First-principles data

Q: What does r²SCAN-D4//ωB97X-D3(BJ) give for the reactant complex of the gas-phase protolysis Si(CH3)3(N(CH3)2) + CH3C(O)OH → Si(CH3)3(OC(CH3)(O)) + HN(CH3)2 (spin-zero state) (remark: not checked against measurements)?
A: The 298 K enthalpy referenced to the isolated reactants is -49.2 kJ/mol.

Q: What does PW6B95-D3(BJ)//ωB97X-D3(BJ) give for the reactant complex of the gas-phase protolysis Hf(CH3O)2(NH2)2 + NH3 → Hf(CH3O)(NH2)3 + CH3OH (singlet) (remark: not checked against measurements)?
A: The 298 K enthalpy referenced to the isolated reactants is -53.2 kJ/mol.

Q: What does PBE0-D3(BJ)//ωB97X-D3(BJ) give for the initial complex formed between SiBr2(OH)2 and H2O in the gas phase before protolytic cleavage to SiBr(OH)3 and HBr (spin-zero state) (remark: not checked against measurements)?
A: The 298 K enthalpy referenced to the isolated reactants is -31.6 kJ/mol.

Q: What does PW6B95-D3(BJ)//ωB97X-D3(BJ) give for the reactant complex of the gas-phase ligand exchange GaF3 + Si(CH3)3(N(CH3)2) → Ga(N(CH3)2)F2 + SiF(CH3)3 (spin-zero state) (remark: not checked against measurements)?
A: The 298 K enthalpy referenced to the isolated reactants is -177.3 kJ/mol.

Q: What does ωB97M-V//ωB97X-D3(BJ) give for the product complex (PC) for CrO2Cl2 + N2H4 → CrO2(NH2NH)Cl + HCl (protolysis, gas phase) (spin-zero state) (remark: not checked against measurements; spin-contaminated)?
A: The 298 K enthalpy referenced to the isolated reactants is -71.9 kJ/mol.

Q: What does PBE0-D3(BJ)//ωB97X-D3(BJ) give for the entrance-channel complex of the gas-phase IrH(PF3)4 + Cl → Ir(PF3)4 + HCl abstraction (doublet state) (remark: not checked against measurements; strong spin-orbit coupling is left out)?
A: The 298 K enthalpy referenced to the isolated reactants is -110.8 kJ/mol.

Task: estimate the ωB97M-V//ωB97X-D3(BJ) result for an intermediate of the gas-phase ligand exchange CoCl2 + SiH2Cl2 → CoHCl + SiHCl3 (quartet, with both the old and the new bonds, off the path) (remark: not checked against measurements).
Answer: 298 K enthalpy referenced to the isolated reactants 41.6 kJ/mol

Q: What does PBE0-D3(BJ)//ωB97X-D3(BJ) give for an intermediate complex in the ligand exchange SnCl2 + BBr3 → SnBrCl + BBr2Cl in the gas phase (singlet, with both the reactant and the product bonds) (remark: not checked against measurements)?
A: The 298 K enthalpy referenced to the isolated reactants is -45.9 kJ/mol.

Q: What does ωB97M-V//ωB97X-D3(BJ) (ωB97X-V for some structures) give for the reactant complex of the gas-phase ligand exchange WOF4 + Al(CH3)2Cl → WOClF3 + Al(CH3)2F (singlet) (remark: not checked against measurements)?
A: The 298 K enthalpy referenced to the isolated reactants is -70.1 kJ/mol.

Q: What does PW6B95-D3(BJ)//ωB97X-D3(BJ) give for the pre-reaction complex of the gas-phase protolysis MoBr4 + (CH3)2NNH2 → Mo(CH3N(CH3)NH)Br3 + HBr (spin triplet) (remark: not checked against measurements)?
A: The 298 K enthalpy referenced to the isolated reactants is -96.7 kJ/mol.

Task: estimate the ωB97M-V//ωB97X-D3(BJ) result for the pre-abstraction complex for RuCl4 + CH3 → RuCl3 + CH3Cl (gas phase) (doublet state) (remark: not checked against measurements; a ground state's spin is unsure).
Answer: 298 K enthalpy referenced to the isolated reactants -89.4 kJ/mol

Task: estimate the r²SCAN-D4//ωB97X-D3(BJ) result for an intermediate along the protonolysis pathway Nb(OH)3Cl2(g) + H2O(g) → Nb(OH)4Cl(g) + HCl(g) (spin multiplicity 1, reacting bonds limited to the existing H-O and the new Nb-O) (remark: not checked against measurements).
Answer: 298 K enthalpy referenced to the isolated reactants -16.0 kJ/mol